Within r2SCAN, Au on Y's site in YAG (Y3Al5O12) (space group Ia-3d) is found to have a nearest-neighbour Au–O distance, charge state +1 of 2.09 angstrom, an Au displacement from the ideal lattice site, charge state +1 of 0.03 angstrom, a nearest-neighbour Au–O distance, charge state -1 of 2.24 angstrom, an Au displacement from the ideal lattice site, charge state -1 of 0.10 angstrom, a nearest-neighbour Au–O distance, charge state -2 of 2.48 angstrom and an Au displacement from the ideal lattice site, charge state -2 of 0.02 angstrom.